Ga4SiSb2Te [I-42m, No. 121] was studied in phonons at Γ and the response to a field (r²SCAN+rVV10), where its static dielectric constant used in AMSET equals 15.3 and its effective energy of the polar optical phonons equals 24 meV. SnTe [Pnma, No. 62] (temperature: 600, bands: hse06, carriers: electrons, doping: 19) was studied in phonons at Γ and the response to a field (r²SCAN+rVV10), where its static dielectric constant used in AMSET equals 38.1 and its effective energy of the polar optical phonons equals 17 meV. Within phonons at Γ and the response to a field (r²SCAN), KCuTe [P6_3/mmc, No. 194] is found to have a static dielectric constant used in AMSET of 8.9 and an effective energy of the polar optical phonons of 19 meV. SrTiN2 [P4/nmm, No. 129] was studied in phonons at Γ and the response to a field (r²SCAN), where its static dielectric constant used in AMSET equals 25.2 and its effective energy of the polar optical phonons equals 60 meV. Ag2MgSiTe4 [I-4, No. 82] was studied in phonons at Γ and the response to a field (r²SCAN+rVV10), where its static dielectric constant used in AMSET equals 9.7 and its effective energy of the polar optical phonons equals 24 meV. Ba5(BO3)3(CN) [C2221] was studied in phonons at Γ and the response to a field (r²SCAN), where its static dielectric constant used in AMSET equals 11.7 and its effective energy of the polar optical phonons equals 37 meV. HgCd2Se2S [Cmc2_1, No. 36] was studied in phonons at Γ and the response to a field (r²SCAN+rVV10), where its static dielectric constant used in AMSET equals 12.4 and its effective energy of the polar optical phonons equals 22 meV. Sr3Al2O6 [C2/c, No. 15] (temperature: 900, bands: hse06, carriers: electrons, doping: 19) was studied in phonons at Γ and the response to a field (r²SCAN), where its static dielectric constant used in AMSET equals 12.1 and its effective energy of the polar optical phonons equals 51 meV.